Calculated properties

N:ZrO2 (antipolar Pbca, N on 3.12% of anion sites, compensating V_O on 1.56% of O sites), lattice-matched to the (111) plane of the polar phase at 0% biaxial strain, in its own lowest-energy orientation, Zr32O61N2 supercell by HSE06 on r²SCAN+rVV10 geometries (remark: not checked against measurements) → HOMO energy relative to the polar Pca2_1 film, anion-aligned 0.03 eV, conduction-band offset relative to the polar Pca21 film (anion-aligned) -0.03 eV
tetragonal (P42/nmc) phase of HfO2 doped with Sc on 12.5% of cation sites, with 3.12% of the O sites vacant for charge compensation, film constrained in plane to the (111) net of the polar phase, biaxially strained by -2%, own lowest-energy orientation, alloy modeled by one Hf28Sc4O62 SQS by HSE06 on r²SCAN+rVV10 geometries (remark: not checked against measurements; the tetragonal cell is distorted, and is tetragonal only on average) → HOMO energy relative to the polar Pca2_1 film, anion-aligned -0.05 eV, conduction-band offset relative to the polar Pca21 film (anion-aligned) 0.38 eV